When MoW2Al6 (space group C222) is calculated with PET-MAD-S 1.6 (machine-learned potential) (remark: without LO-TO splitting), the ω_max(Γ) is 408 1/cm.
We ran r2SCAN+D3(BJ) on Hf2SSe3 (space group Fmm2, #42) and found that its near-Fermi-level density of states (DOS, window half-width ≈ 0.2 eV) is 0.445 states/eV per atom.